First-principles data

At the r2SCAN level, interstitial Ar in Pd5B (P21/c, no. 14) (remark: for that concentration alone, with the framework broken) shows a binding energy of a single interstitial Ar atom of -5.63 eV.
At the r2SCAN level, interstitial Ar in Zn2SiO4-IV (remark: with the framework broken) shows a binding energy of a single interstitial Ar atom of -3.76 eV.
At the r2SCAN level, interstitial Ar in Y3Zn7Ga4 (C2/m, no. 12) (remark: with the framework broken) shows a binding energy of a single interstitial Ar atom of -4.99 eV.
At the r2SCAN level, interstitial Ar in WRh5 (Cmmm, no. 65) (remark: with the framework broken) shows a binding energy of a single interstitial Ar atom of -11.39 eV.
According to r2SCAN, interstitial Ar in HfO2 (Pca21, no. 29) (remark: with the framework broken) has a binding energy of a single interstitial Ar atom of -6.91 eV.
According to r2SCAN, interstitial Ar in MgRu2O6 (P42/mnm, no. 136) has a binding energy of a single interstitial Ar atom of -6.18 eV, a relaxation volume of one Ar interstitial of 15.8 Å^3 and a Δμ_tot of the cell upon incorporation of a single Ar atom of 0.00 μB.